First-principles data

- Pa(SO4)2I in P-3m1: r2SCAN energy above hull (E_hull) 54 meV/atom, E_coh 4.85 eV atom⁻¹, D_calc 4.53 g cm⁻³, ΔH_f (incl. SOC) -1.839 eV atom⁻¹